DFT results

Crystal; Space group; System; Functional; Remark; Result
lithium tantalate; R3c, rhombohedral; LiNbO₃ structure, (0001) biaxial tension, equal in-plane strains, zero out-of-plane normal stress; RPBE; past the first instability in r2SCAN; average in-plane true stress at 8% biaxial strain 8.38 GPa
cobalt; P6₃/mmc, hexagonal; isotropic in-plane tensile strain, (0001) orientation, out-of-plane lattice spacing optimized; PBEsol; -; "average in-plane true stress at 12% biaxial strain 28.1 GPa; average in-plane true stress at 14% biaxial strain 27.8 GPa; average in-plane true stress at 16% biaxial strain 26.2 GPa"
germanium monotelluride; R3m, rhombohedral; polar rhombohedral structure, in biaxial tension in (10-10), equal strains in the plane, free along its normal; PBEsol; past the first instability in r2SCAN; "average in-plane true stress at 6% biaxial strain 3.49 GPa; average in-plane true stress at 8% biaxial strain 4.07 GPa; average in-plane true stress at 10% biaxial strain 4.43 GPa; average in-plane true stress at 12% biaxial strain 4.62 GPa; average in-plane true stress at 14% biaxial strain 4.76 GPa; average in-plane true stress at 16% biaxial strain 4.83 GPa"